Simulation summary

According to r2SCAN, (111) cleavage with Bi replacing Cu atoms at the fracture plane in Cu in Fm-3m, cubic (Bi at the cleaved surface after relaxation, Bi areal density 6.03 nm⁻², i.e. 1 per 3 in-plane primitive cells, uncharged cell, interlayer spacing 2.06 Å at the cut) has a Bi Bader charge of 0.11 e, a nearest Bi–Cu separation of 2.752 Å and a signed perpendicular distance Δz of Bi above the outermost atom of the host of 1.09 Å.